Calculated properties

With DFT-HSE06, we obtain for a (100)-oriented AlCaGa3 surface in I4mm (film thickness 10.8 Å) a calculated energy band gap of 0.0 eV.

Calculations on a (100)-oriented BaCoSi2 surface in Pmmn (film thickness 9.7 Å) with rev-vdW-DF2 yield a calculated energy band gap of 0.0 eV.

With HISS, we obtain for AuNbRh in I4mm a calculated energy band gap of 0.0 eV.

With DFT-r2SCAN, we obtain for a (100)-oriented InSe3Y4 surface in I4/mmm (film thickness 8.7 Å) a calculated energy band gap of 0.0 eV.